harmonic transition-state theory on r2SCAN+rVV10//rev-vdW-DF2 run on surface decomposition of Al(CH3)2ClI* to Al(CH3)2Cl* + I* on the Al termination of Al3Ti(110) (remark: the same calculation in rev-vdW-DF2 missed its lab check on barriers; an adsorbate has partly split) finished: log10(k_rev/s⁻¹) at 300 °C, per site at unit coverages = 7.4
HISS run on an O vacancy near the interface of amorphous Al2O3 on amorphous InGaZn4O7, 2.2 Å into the amorphous InGaZn4O7 from interface 1 (remark: one site in one model; a metastable level in HSE06; the glass itself may hold the carrier; a lower structure may be missing; the same calculation in HSE06 missed its lab check) finished: E(+2/+1) − EV, with EV of amorphous InGaZn4O7 = 2.85 eV
r2SCAN+rVV10 with PBEsol's Born charges and ε∞ run on Ruddlesden-Popper distrontium titanate (remark: this method missed its lab check) finished: static relative permittivity (at 0 K) = 53.2
harmonic transition-state theory on r2SCAN+rVV10//rev-vdW-DF2 run on reaction Mo(EtCp)* + O* → Mo(cyclo[C(CHCH3)CHCHCHCH])* + OH* on Mo(110) (remark: the same calculation in rev-vdW-DF2 missed its lab check on barriers; the barrier may be too low, as DFT didn't follow the whole path) finished: log10 of the forward rate constant in s⁻¹ at 200 °C, per site at unit coverages = -4.2, log10 of the forward rate constant in s⁻¹ at 300 °C, per site at unit coverages = -1.3, log10 of the forward rate constant in s⁻¹ at 400 °C, per site at unit coverages = 0.7, log10(k_rev/s⁻¹) at 300 °C, per site at unit coverages = 2.5
r2SCAN+rVV10 run on Nb(110) bearing 4.9 terrace Cl per nm², etch step *NbCl3 + *Cl → NbCl4(g) (the Nb is an adatom, and takes Cl from the terrace), lateral cell area of 1.23 nm² (remark: not checked against measurements; the open-shell product is less sure) finished: overall energy barrier, desorption included (largest energy rise from any state to any later state) = 5.50 eV
r2SCAN meta-GGA run on Os [P63/mmc], free-standing 1.1 nm thick (11-20) film, 8 atomic layers (remark: the relaxation wasn't fully converged; magnetic here, unlike the bulk, perhaps spuriously; functionals differ widely on its moments) finished: largest atomic moment, m_max = 0.48 Bohr magnetons, min. on-site moment μ_min (negative if antiparallel to μ_max) = 0.00 Bohr magnetons, net magnetic moment per 16-atom cell (sum of atomic moments) = 2.12 Bohr magnetons
r2SCAN-D4//ωB97X-D3(BJ) run on gas-phase dissociation Si(OMe)3(OAc) → Si(OMe)2(OAc) + OCH3 (remark: not checked against measurements) finished: BDE(0 K) = 4.66 eV
transition-state theory on r2SCAN+rVV10 run on clean a-HfO2, ligand transfer O* + COCl2 → O-COCl* + Cl*, which hands Cl to a top Hf atom (originally bonded to 5 O), lateral cell area of 1.19 nm² (remark: not checked against measurements; one patch of a glass that a learned potential made) finished: log10(k/s⁻¹) from the adsorbed state at 150 °C = 7.9, log10(k/s⁻¹) from the adsorbed state at 250 °C = 8.9, log10(k/s⁻¹) from the adsorbed state at 350 °C = 9.5
LAK on r2SCAN geometries run on amorphous phase of In-Ga-Zn-O with 1:3:2 cation stoichiometry, O atom (bonded to 1 In and 2 Ga; 3.65 Å from the defect) at interstitial H (charge +1; as a hydroxyl; nearest metals Ga at 2.5 Å, Zn at 2.7 Å, In at 2.8 Å, Ga at 3.4 Å and Ga at 3.4 Å) (remark: such values missed their lab check; a learned potential made the glass) finished: nuclear quadrupole coupling constant C_Q of ¹⁷O = 5.72 MHz
PBE0-D3(BJ)//ωB97X-D3(BJ) run on the gas-phase dissociative electron attachment e⁻ + HiPr-fmd → CH3CHNHCHNCH(CH3)2⁻ + CH3, parent molecule: N,N'-diisopropylformamidine (remark: not checked against measurements) finished: thermochemical reaction threshold ΔE(0 K) = 3.25 eV
HSE06 ΔSCF on r2SCAN geometries run on alpha-Al2O3 [R-3c], interstitial C, charge +2, atom: C with 3 O at 1.42 to 1.51 Å and 1 Al at 1.98 Å, part of the defect (remark: such values missed their lab check; metastable, as the same atoms form a lower defect) finished: C 1s core-level shift with respect to C_Al in the +1 charge state = -2.84 eV
ωB97M-V/C-PCM//B3LYP-D4 run on Si–C cleavage reaction SiF3–CH3 + OH⁻ + N(CH3)4⁺ in water (cluster model of low-κ OSG), associative route in 1 M pre-associated etchant with 3 extra explicit solvent waters (remark: this method missed its lab check; the change with temperature is unreliable) finished: base-10 logarithm of the per-bond Eyring rate in s⁻¹ at 80 °C and a pre-associated etchant concentration of 1 mol L⁻¹ = -9.3
RPBE//r2SCAN+rVV10 run on clean (111) surface of copper, methanethiol adsorbed, lateral cell area: 0.88 nm² (remark: not checked against measurements) finished: molecular adsorption energy (negative if bound) = -0.01 eV
CCSD(T)//ωB97X-D3(BJ) run on gas-phase dissociation YCl2(OEt) → YCl(OEt) + Cl (remark: not checked against measurements) finished: BDE(0 K) = 5.29 eV
r2SCAN+rVV10 run on SiO2/Si(110), Si dangling bond (backed by three Si, a centre of the Pb family) near the interface, 0.9 Å into the Si from interface 1, total charge 0, reaction: Si• + NH3 → Si-NH2 + H (remark: one path at one site in one model; the released atom ends up bonded, not free; an end point may not be fully relaxed; more than one step, with one saddle converged; not checked against measurements) finished: saddle-point energy relative to the neutral dangling bond and NH3 at infinite separation = 0.73 eV
RPBE//r2SCAN+rVV10 run on TiN(111) capped with a complete F layer in place of the next N layer, bis(cyclopentadienyl)ruthenium adsorbed, lateral cell area: 0.93 nm² (remark: not checked against measurements) finished: molecular adsorption energy (negative if bound) = 0.22 eV
rev-vdW-DF2 run on H-terminated Si(100)-(2×1) (one H per dimer atom), band of the rock of CH3 bonded to Al (the 2nd highest in wavenumber of 3 such; 2 modes per cell) at the reacting site after the step Si-H* + AlMe3 → Si-AlMe2* + CH4, lateral cell size 1.2 nm² (remark: the product may have lower forms) finished: intensity-weighted mean harmonic frequency = 637 cm⁻¹
ωB97M-V//ωB97X-D3(BJ) run on gas-phase dissociation BCl2(NHMe)⁻ → BCl2⁻ + NHMe (remark: not checked against measurements; the ion is at best metastable; a dipole-bound anion wouldn't show in this basis) finished: D(0 K) = 3.52 eV
harmonic transition-state theory on optB88-vdW//rev-vdW-DF2 run on the reaction CoI2* → CoI* + I* on Al/Co-terminated CoAl(110) (remark: the same calculation in rev-vdW-DF2 missed its lab check on barriers; the program warned about an electronic state) finished: log10(k_rev/s⁻¹) at 300 °C, per site at unit coverages = 7.9
HSE06-D3(BJ) on r2SCAN+rVV10 geometries run on a 5-layer stack of WS2 in AbA CaC AcA CaC AbA stacking, sites lettered from the bottom, anions in capitals (remark: not checked against measurements) finished: electrostatic potential offset between vacuum plateaus (top minus bottom) = 0.0 mV, out-of-plane polarization P_2D (positive upward) = 0.000 pC/m
HSE06 ΔSCF on r2SCAN geometries run on amorphous In-Zn oxide (In:Zn = 1:3), Zn atom (neighbours O at 1.92, 1.94 and 1.94 Å; H at 1.64 Å; nearest metal Zn at 2.68 Å; 1.64 Å from the defect) at an O vacancy holding one H (charge -1; as H on metal; the missing O was bonded to 1 In and 3 Zn; nearest metals Zn at 1.5 Å, Zn at 1.8 Å, In at 2.0 Å, Zn at 2.5 Å and Zn at 3.1 Å) (remark: not checked against measurements; a learned potential made the glass; it may ionize in a larger cell; metals trap two of the electrons, and in HSE06 such forms are almost never as stable as charge +1; without the cell's charged background, about 0.2 eV higher per unit of positive charge) finished: Zn 2p core-level binding energy shift relative to the Zn average in the defect-free film = -0.03 eV
ωB97M-V//ωB97X-D3(BJ) run on gas-phase dissociation InMeF2⁺ → InMeF + F⁺ (remark: not checked against measurements) finished: D(0 K) = 11.69 eV
B3LYP-D4/C-PCM run on second intermediate in the aqueous cleavage of the Si-Si bond of SiH-Si across the dimer of a nine-atom cage cut from Si(100) and capped with H (a cluster model of silicon) by OH⁻, 3 further explicit waters, etchant at 1 mol/L, associative path; at this point: with the bond broken and a new group on the center finished: Si-Si bond distance (bond to the leaving group) = 4.001 Å, silicon–oxygen distance in the new bond = 1.682 Å, bond angle between the newly attached and departing groups = 51 °
r2SCAN with HSE06 band edges run on zinc-blende BP [F-43m], H on P's site finished: minimum stable charge state = -1 e
r2SCAN-D4//ωB97X-D3(BJ) run on gas-phase dissociative ionization e⁻ + MoEtCl3 → MoCl3⁺ + C2H5 + 2 e⁻ (remark: not checked against measurements) finished: thermochemical reaction threshold ΔE(0 K) = 10.97 eV
PBEsol ΔSCF on r2SCAN+rVV10 geometries run on amorphous SiO2 with 4.1 OH groups/nm², O atom (in C7H9O2Si; bonded to C and Si) of the adsorbed product of the step O-SiPh(OMe)2* + H2O → O-SiPh(OH)(OMe)* + MeOH (earlier: SiPh(OMe)3 binds at O-H and loses OMe as MeOH), surface concentration Γ = 0.69 nm⁻² (remark: its lab check passed, but had no case like this; one small patch, and a learned potential made the glass; the surface is metastable, as it has a lower form; the product may have lower forms) finished: BE(O 1s) relative to E_vac of the surface prior to adsorption (single-line experimental calibration) = 538.28 eV, O 1s CLS relative to the substrate component = 0.12 eV
r2SCAN meta-GGA run on Ga-Zn-O in the amorphous phase (Ga:Zn at. ratio 1:2), Ga atom (neighbours O at 1.86, 1.86, 1.87 and 1.89 Å; nearest metal Zn at 3.01 Å; 2.33 Å from the defect) at an O vacancy (charge +1; the missing O was bonded to 2 Ga and 1 Zn; nearest metals Zn at 1.8 Å, Ga at 1.9 Å, Ga at 2.3 Å, Zn at 2.8 Å and Ga at 3.4 Å) (remark: a learned potential made the glass; it may ionize in a larger cell; this form is never the stable one in HSE06) finished: s-channel spin population in the atom's projector augmented-wave sphere = 0.004 electrons, p component of the local spin magnetization in the PAW sphere = 0.001 electrons, d component of the site-projected spin magnetisation (PAW sphere) = 0.001 electrons
binary-encounter-Bethe (BEB) theory on Hartree-Fock orbitals with an ωB97M-V threshold run on gaseous Cu(OiPr), name: isopropoxocopper (remark: not checked against measurements; Hartree-Fock's electronic state may differ from DFT's) finished: total ionization cross section at an incident electron energy of 10 eV = 0.397 Å², total ionization cross section at an incident electron energy of 12 eV = 0.861 Å², total ionization cross section at an incident electron energy of 15 eV = 1.87 Å², total ionization cross section at an incident electron energy of 20 eV = 4.20 Å², total ionization cross section at an incident electron energy of 30 eV = 7.82 Å², total ionization cross section at an incident electron energy of 50 eV = 11.4 Å²
optB88-vdW on rev-vdW-DF2 geometries run on clean AlN(10-10) surface, ordered monolayer of the thiol C8H18S (R-SH → RS* + H*, R = octyl, H* on a surface anion), 2-molecule cell, 4.32 molecules/nm² (remark: not checked against measurements) finished: energy change per molecule on reaction of the gas with the uncoated surface (negative if energy is released) = -3.83 eV
rev-vdW-DF2 run on cyclo[C(CHCH2)CH(O)CHCHCHCH]* + O* → cyclo[C(CHCH)CH(O)CHCHCHCH]* + OH* on Ru(10-15) finished: C-H bond length in the transition state (breaking bond) = 1.40 Å, H-O bond length in the transition state (forming bond) = 1.23 Å, transition-state imaginary-mode wavenumber with immobile slab atoms, sign dropped = 1478 cm⁻¹, net atomic Bader charges summed over the adsorbate in the transition state = -1.78 e, zero-point energy contribution to the forward activation barrier = -0.24 eV
transition-state theory on PBE0-D3(BJ) run on gas-phase reaction WO2HI → WO2 + HI (remark: not checked against measurements; the saddle lies below the separated products) finished: log10(k∞/s⁻¹) at 200 °C = -24.1, log10(k∞/s⁻¹) at 300 °C = -17.0, log10(k∞/s⁻¹) at 400 °C = -12.0
PBE0-D3(BJ)//ωB97X-D3(BJ) run on gaseous IrCl3(NH2), name: amidotrichloroiridium (remark: not checked against measurements) finished: vertical ionization energy = 9.50 eV, adiabatic IP = 8.91 eV, vertical EA = 3.25 eV